Crystal, Symmetry, System, Method, Remark, Result
Cd2Zn3Hg3S2Te6, C2, -, PBEsol+D3, -, direction-averaged hole mass mh (harmonic mean) 0.092 m_e
CaPb2O5, P-1, -, r²SCAN, doubtful, direction-averaged hole mass mh (harmonic mean) 1.804 m_e
Y2CI2, P-3m1, "sheet, 1 layer", optB88-vdW, -, direction-averaged hole mass mh (harmonic mean) 0.348 m_e
Mg2Zn4S5Te, "Cm, No. 8", -, PBEsol, -, direction-averaged hole mass mh (harmonic mean) 0.366 m_e
HfGe2SiO8, "Immm, No. 71", -, PBEsol, -, direction-averaged hole mass mh (harmonic mean) 1.552 m_e; G_VRH 119.0 GPa; Hill-averaged Young's modulus 304.3 GPa; ω_max(Γ) of the simulation cell 879.8 cm⁻¹; Poisson's ratio (Hill) 0.279; aggregate compressional wave velocity VP 7.583 km/s
KTlCl2, "R3m, No. 160", -, BLYP, doubtful, direction-averaged hole mass mh (harmonic mean) 1.580 m_e
NaLi3C4N4, "Pm, No. 6", -, LDA, doubtful, direction-averaged hole mass mh (harmonic mean) 5.686 m_e
ZnTa2O6, C2/m, -, r²SCAN, doubtful, direction-averaged hole mass mh (harmonic mean) 1.869 m_e
Cs3IrH6, Fm-3m, -, TM, doubtful, direction-averaged hole mass mh (harmonic mean) 9.030 m_e
Mg8S6TeSe, "I-42m, No. 121", -, LDA, -, direction-averaged hole mass mh (harmonic mean) 0.803 m_e
BaPbMgN6Ge6O6, "R3, No. 146", -, r²SCAN, -, direction-averaged hole mass mh (harmonic mean) 2.360 m_e; enthalpy of mixing ΔH_mix from the R-3 end members Ba2MgN6Ge6O6 and Pb2MgN6Ge6O6 2.990 meV atom⁻¹
Mg2Cd2Zn2Se5S, "C2, No. 5", -, r²SCAN, -, direction-averaged hole mass mh (harmonic mean) 0.416 m_e